Simulation summary

Calculations on NiAs-type PdSb (r2SCAN structure) with LAK + Boltzmann transport with a constant mean free path (remark: the same calculation in r2SCAN missed its lab check) yield an apparent carrier conc. n<sub>Hall</sub> at 295 K (from magnitude of avg. R<sub>H</sub>) of 7.46 ×10²² cm⁻³ and a Hall mobility per nanometre of carrier mean free path (T = 295 K) of 0.799 cm²/Vs.

Calculations on As incorporated on the Si sublattice neighboring a C self-interstitial in 4H-SiC in P6<sub>3</sub>mc (4H polytype, charge 0, spin 1/2, on the hexagonal site of Si, about Cs symmetry, nucleus: As with 4 C at 1.77 to 1.93 Å, part of the defect, 1.77 Å from the atom with the most spin) with r2SCAN on HSE06 geometries yield a ⁷⁵As NQCC of -106 MHz and a Voronoi spin population of the atom of 0.013 electrons.

With LAK on r2SCAN geometries, we obtain for an In atom (neighbours O at 2.02, 2.11, 2.13, 2.15 and 2.18 Å; nearest metal In at 3.10 Å; 4.56 Å from the defect) at interstitial H (charge 0; as H on metal; nearest metals Zn at 1.7 Å, Zn at 2.3 Å, Zn at 2.9 Å, Ga at 3.1 Å and In at 3.4 Å) in reduced-density amorphous InGaZnO<sub>4</sub> (ρ = 5.24 g cm⁻³) (remark: a learned potential made the glass; this form is never the stable one in HSE06) a spin-up minus spin-down s-electron count in the atomic PAW sphere of 0.000 electrons, a p-orbital spin population in the atom's PAW sphere of 0.003 electrons and an on-site d spin population (PAW sphere) of 0.002 electrons.

With optB88-vdW//rev-vdW-DF2, we obtain for Mo(NH)F* → MoF* + NH* on the Mo/N-terminated β-Mo<sub>2</sub>N(001) surface (remark: the same calculation in rev-vdW-DF2 missed its lab check; the barrier may be far too high, as the path may not begin at the reactant's lowest pose) a forward activation barrier from the adsorbed reactant of 1.19 eV.

Calculations on three-step thermal Rh ALD (Rh(C<sub>2</sub>H<sub>4</sub>)<sub>2</sub>(acac) → CH<sub>3</sub>CH<sub>2</sub>I → H<sub>2</sub>) on Rh(111) (doses: 10 Pa for 2 s then 100 Pa for 10 s then 100 Pa for 10 s, with 5 s purges, acac: acetylacetonate) with a mean-field microkinetic model on optB88-vdW//rev-vdW-DF2 (worse than guessing on published processes) (remark: this model missed its lab check; the model has no sink for the precursor's carbon, so any that stays limits growth; no sign that the precursor is stable) yield a T<sub>max</sub> of the ALD window (temperature scan from 50 to 400 °C) of 400 °C.

With LDA on r2SCAN+rVV10 geometries, we obtain for a free-standing (111) film of 5 cation layers cut from polar orthorhombic (Pca21) Hf0.5Zr0.5O2 (polar axis c, Hf and Zr in alternate planes, with 1 × (NH2⁻ added on the positive face and H⁺ added on the negative face) per 45 Å² cell) (remark: not checked against measurements; sensitive to the arrangement of H) a vacuum level step across the film (positive-polarization side minus negative-polarization side) of 0.15 eV.

With ωB97X-D3(BJ), we obtain for gaseous RuCl(OH) (name: chloro(hydroxo)ruthenium) a zero-point energy of 0.352 eV.

With ωB97M-V//ωB97X-D3(BJ), we obtain for the reaction Sn(O<sub>2</sub>CH)⁺(g) → Sn⁺(g) + O<sub>2</sub>CH(g) (remark: not checked against measurements) a ΔE of dissociation at 0 K of 4.32 eV.

Calculations on the electron-induced heterolytic cleavage TaHCl<sub>4</sub> → TaCl<sub>4</sub>⁺ + H⁻ in the gas phase with PBE0-D3(BJ)//ωB97X-D3(BJ) (remark: not checked against measurements) yield a thermodynamic energy threshold E<sub>thr</sub> at 0 K of 8.94 eV.

With PBE0-D3(BJ)//ωB97X-D3(BJ), we obtain for gaseous MgMe (name: methylmagnesium) (remark: not checked against measurements) a first vertical ionization energy of 6.72 eV, an adiabatic IP of 6.70 eV, an electron affinity at the fixed neutral geometry of 0.74 eV, an electron affinity E(optimized neutral) − E(optimized anion) of 0.81 eV and a VDE (anion) of 0.79 eV.

Calculations on an O atom (bonded to 3 In and 1 Zn; 3.22 Å from the defect) at an O vacancy (charge +2; the missing O was bonded to 3 In and 1 Zn; nearest metals Zn at 2.5 Å, In at 2.6 Å, In at 2.7 Å, In at 2.7 Å and In at 3.0 Å) in amorphous In-Zn oxide (In:Zn = 5:1) with r²SCAN (remark: such values missed their lab check; a learned potential made the glass; the sign means little, as η is near 1) yield a C_Q(¹⁷O) of -3.06 MHz and an asymmetry η<sub>Q</sub> of the quadrupole coupling tensor of 0.95.

Calculations on the reaction H* + H* → H2(g) (recombinative desorption) at an adatom and the nearest rest atom (Ge-H and Ge-H) on otherwise clean adatom-reconstructed Ge(111)-2×2 surface (1.66 nm² cell) with HSE06-D3(BJ)//r2SCAN+rVV10 (remark: not checked against measurements; other bonds change too) yield an energy of reaction to the separated products of 0.66 eV, an energy of reaction to the adsorbed products (desorption not included) of 0.60 eV and an energy cost of desorbing the gaseous product from the surface of 0.06 eV.

With LC-ωPBE-D3(BJ)/SMD//B3LYP-D4, we obtain for the aqueous reaction CH3C(O)OOH + H16GeSi9 (SMILES [SiH2]1[SiH]2[SiH2][SiH]3[SiH2][SiH]1[SiH2][GeH]([SiH2]2)[SiH2]3) → CH3COOH + H16GeOSi9 (SMILES [O]1[SiH2][SiH]2[SiH2][SiH]3[SiH2][SiH]([SiH2]2)[SiH2][GeH]1[SiH2]3) (undissociated molecules at 1 mol/L in pure water, no explicit solvent) (remark: checked against only a few measurements) a free-energy change ΔG from reactants to products at 25 °C of -390.3 kJ mol⁻¹.

With RPBE on r2SCAN+rVV10 geometries, we obtain for a single Ni adatom on free-standing graphene containing a reconstructed V2(555-777) divacancy (remark: not checked against measurements) a trans-sheet penetration energy barrier measured from the as-landed position of 2.94 eV.

Calculations on trifluoroacetylacetone (enol) adsorbed on β-Si3N4(0001) with 6.0 NH2 and 6.0 NH per nm² (coverage 0.67 per nm², intact) with r2SCAN+rVV10 (remark: at best metastable, as a reacted form is lower in r2SCAN+rVV10) yield a Bader net charge on the adsorbed molecule or its fragments of -0.02 e and a ΔE<sub>vac</sub> on adsorption of 0.23 eV.

With optB88-vdW//rev-vdW-DF2, we obtain for SiH<sub>3</sub>(ads) on Br-precovered Mo(110) with an Br areal density of 3.6 × 10^14 cm⁻² (1.12 nm² cell) (remark: the same calculation in rev-vdW-DF2 missed its lab check on clean surfaces; an adsorbed state may be short-lived) a formation energy w.r.t. SiH<sub>4</sub>(g) + H<sub>2</sub>(g) of -1.84 eV and a weakening of adsorption relative to the clean surface (positive if weaker) of 0.12 eV.

Calculations on slip by 1/2[1-10] on the (111) plane in Al<sub>3</sub>Sc in Pm-3m (between atomic planes 2.43 Å apart, under 3% tensile strain along the plane's normal, counting the work against that constant stress) with r²SCAN yield a length of the slip vector, b of 2.890 Å.

Calculations on the reaction O-H* + MoO2Cl2 → O-MoO2Cl* + HCl at a full inhibitor layer of benzotriazole (bound by benzotriazole + OH* → C6H4N3* + H2O; 3.6 per nm²), less one molecule per cell, on amorphous Al2O3 with 7.2 OH per nm² (1.11 nm² cell, gas at 10 Pa) with transition-state theory on rev-vdW-DF2//r2SCAN+rVV10 (remark: not checked against measurements; one patch of a glass that a learned potential made; the slab has a lower form; with estimated vibrations) yield a lg(r<sub>net</sub> / s⁻¹) per site, competing pathways excluded, T = 250 °C of 0.3, a lg(r<sub>net</sub> / s⁻¹) per site, competing pathways excluded, T = 400 °C of -0.1 and a lg(r<sub>net</sub> / s⁻¹) per site, competing pathways excluded, T = 550 °C of -0.3.

Calculations on the gas-phase dissociation 1,3-C4F6 → CF2CFCFCF + F (parent molecule: hexafluoro-1,3-butadiene) with CCSD(T)//ωB97X-D3(BJ) (remark: not checked against measurements) yield a ΔE<sub>diss</sub>(0 K) of 5.46 eV.

With r2SCAN on r2SCAN+rVV10 geometries, we obtain for an F atom (bonded to Al of the surface) of reacted SF4 (split into S (on Al and Ni), 2 × F (on Al and Ni) and 2 × F (on Al)) on clean (110)-oriented NiAl surface (coverage 1.08 per nm²) (remark: other products may be lower) a ground-state Bader charge of F of -0.84 e, a Bader atomic charge q(F) in the core-hole final state, hole charge counted of -0.09 e and a number of electrons gained by the adsorbate on core-hole formation from Bader analysis, which overestimates the charge transfer of 0.33.

Calculations on interstitial Se inside the layer of free-standing monolayer GaSe with r2SCAN+rVV10 (remark: such values missed their lab check) yield a (+2/+1) charge transition level above the VBM of -0.66 eV, a (+2/+1) charge transition level below the CBM of 3.25 eV, an ε(+2/+1) − E<sub>vac</sub> of -6.75 eV, a (+1/0) charge transition level above the VBM of -0.23 eV, a (+1/0) charge transition level below the CBM of 2.82 eV and an ε(+1/0) − E<sub>vac</sub> of -6.31 eV.

With PBEsol on r2SCAN+rVV10 geometries, we obtain for rutile-type TiO<sub>2</sub> with 1 Ge substituted for Ti per 8 formula units ((101) film clamped to the lattice of MoO2, space group P1, the ideal rutile cell's axes) (remark: not checked against measurements) a mean Z*<sub>aa</sub>(Ti) of 4.99 e, a mean Born effective charge Z*<sub>bb</sub> of Ti of 5.35 e, an average Born effective charge of Ti along the c axis of 7.18 e, a mean Z*<sub>aa</sub>(Ge) of 4.74 e, a mean Born effective charge Z*<sub>bb</sub> of Ge of 4.68 e and an average Born effective charge of Ge along the c axis of 5.43 e.

With transition-state theory on r2SCAN+rVV10 (no better than guessing on published processes), we obtain for the initial uptake of tricarbonyl(trimethylenemethane)ruthenium after the inhibitor butylphosphonic acid (100 Pa; a layer with a one-molecule gap in each cell wherever it stays) on non-crystalline WO<sub>3</sub> bearing 4.1 surface OH per nm² to mimic the native oxide of W metal in comparison with non-crystalline SiO<sub>2</sub> bearing 4.1 surface OH per nm² (precursor at 10 Pa) (remark: this method missed its lab check on sticking probabilities; first steps on ideal surfaces, not a film's selectivity; one patch of a glass that a learned potential made; the limits are for a further step that takes 1 s or no time; the reference surface relaxed to a lower form; the slab has a lower form; this approach missed its lab check on selectivity; uptake on SiO2 may be too high; uptake on oxidised W is rough) a lower limit of log10 of the uptake rate on oxidized W over that on SiO<sub>2</sub> at 250 °C of 10.6, a lower limit of log10 of the uptake rate on oxidized W over that on SiO<sub>2</sub> at 350 °C of 6.9, a log10(r<sub>ox</sub>-W/r_SiO<sub>2</sub>) upper bound (250 °C) of 12.8 and a log10(r<sub>ox</sub>-W/r_SiO<sub>2</sub>) upper bound (350 °C) of 10.9.

Calculations on SiBrI<sub>3</sub>* on the Si-terminated hexagonal MoSi<sub>2</sub>(10-11) surface with rev-vdW-DF2 (remark: this method missed its lab check on binding energies) yield a G<sub>ads</sub> (harmonic), 10 Pa, 200 °C of 0.65 eV, a G<sub>ads</sub> (harmonic), 10 Pa, 300 °C of 0.92 eV and a G<sub>ads</sub> (harmonic), 10 Pa, 400 °C of 1.19 eV.

With r2SCAN+rVV10, we obtain for the band of the Ga-N stretch of NH3 bonded to Ga (3 modes per cell) on GaN(0001) slab with its topmost Ga atoms present as 75% Ga–NH<sub>2</sub> and 25% Ga–NH<sub>3</sub> (1.0 nm² cell) (remark: not checked against measurements; the slab has an unscreened polarization field) an infrared intensity per cell for polarization perpendicular to the surface of 1.8 km/mol.

Calculations on Ru in an interstitial position in zinc-blende InP in F-43m (in the lowest form on its migration path) with r²SCAN (remark: a rival form or path lies close; this method missed its lab check) yield a lowest eigenvalue of the elastic dipole tensor in charge state 0 (positive for lattice expansion) of 2.6 eV, a middle principal value of the elastic dipole tensor P<sub>ij</sub> at q = 0 (positive = expands the crystal) of 2.6 eV and an elastic dipole tensor, max. principal value (q = 0, > 0 for expansion) of 10.4 eV.

Calculations on the homogeneous gas reaction ZnCl<sub>2</sub> + SiCl<sub>3</sub> → ZnCl + SiCl<sub>4</sub> (abstraction route) with transition-state theory with Eckart tunneling on r2SCAN-D4//ωB97X-D3(BJ) yield a log10 of the bimolecular rate constant in cm³/(molecule·s) at 100 °C (high-pressure limit) of -15.1, a log10 of the bimolecular rate constant in cm³/(molecule·s) at 200 °C (high-pressure limit) of -14.8, a log10 of the bimolecular rate constant in cm³/(molecule·s) at 300 °C (high-pressure limit) of -14.6 and a log10 of the bimolecular rate constant in cm³/(molecule·s) at 400 °C (high-pressure limit) of -14.5.

With PBEsol, we obtain for Sc-doped wurtzite AlN with Sc on 25% of cation sites ((0001) film at 0% biaxial strain, one quasi-random Al36Sc12N48 cell) (remark: not checked against measurements) an ε<sub>⊥</sub>^S (static, E ⊥ c) of 9.58 and a clamped static relative permittivity along the c axis of 12.80.

With r2SCAN + SOC + Boltzmann transport with a constant mean free path, we obtain for ZrIn<sub>3</sub> in I4/mmm (r2SCAN structure) (remark: not checked against measurements) an orbital magnetoresistance with the field perpendicular to the current (three-axis average, field × mean free path = 100 T nm) of 1.4 %, an orbital magnetoresistance with the field perpendicular to the current (three-axis average, field × mean free path = 1000 T nm) of 47 %, a three-axis-averaged longitudinal orbital magnetoresistance at Bλ = 100 T·nm of 0.90 % and a three-axis-averaged longitudinal orbital magnetoresistance at Bλ = 1000 T·nm of 26 %.

Calculations on the initial uptake of Hf(NO3)4 after the inhibitor aniline (100 Pa; a full layer wherever it stays) on bare Cu(111) versus amorphous SiO2 with 4.1 OH per nm² (precursor at 10 Pa) with transition-state theory on rev-vdW-DF2//r2SCAN+rVV10 (no better than guessing on published processes) (remark: this method missed its lab check on sticking probabilities; first steps on ideal surfaces, not a film's selectivity; one patch of a glass that a learned potential made; the slab has a lower form; this approach missed its lab check on selectivity; uptake on Cu(111) is rough) yield a log10(R_Cu(111)/R_SiO<sub>2</sub>) for uptake at 150 °C of 4.7, a log10(R_Cu(111)/R_SiO<sub>2</sub>) for uptake at 250 °C of 5.0 and a log10(R_Cu(111)/R_SiO<sub>2</sub>) for uptake at 350 °C of 5.2.

Calculations on the aqueous Si-Si cleavage reaction between HF and the Si(SiH<sub>3</sub>)(OH)F-SiH<sub>3</sub> cluster model of silicon (3 further explicit waters, etchant at 1 mol/L, associative path) with DLPNO-CCSD(T)/CBS//B3LYP-D4 plus ωB97M-V/SMD solvation (remark: this method missed its lab check) yield an overall free-energy barrier ΔG‡ (25 °C, largest climb from the reactants or any earlier minimum) of 89.5 kJ mol⁻¹ and a log10 of the reaction rate per bond in 1/s from the Eyring equation at 25 °C with 1 M etchant of -2.9.

With r2SCAN on r2SCAN+rVV10 geometries, we obtain for Ge dopant on the Ga sublattice at the (10-10)-plane 180° domain wall in wurtzite GaN (the zigzag inversion boundary IDB*, charge +1, one defect per 99 Å² of wall, wall moving held flat) (remark: not checked against measurements; uncorrected for its images' field, which can attract the wall) a barrier to the wall stepping through the defect in the more favourable direction of 3.546 eV, a ΔE‡ of the domain-wall step through the defect, harder direction of 3.685 eV, an overall energy barrier for the domain wall to pass the defect, easier direction of 3.580 eV and an overall activation energy for the domain wall to cross the defect, harder direction of 3.685 eV.